Simulation summary

Formula, Symmetry, System, Method, Calculated band gap [eV]
Cs2ClI (10-10) surface, R-3m, 10.1 Å thick, PBE0@PBE, 4.78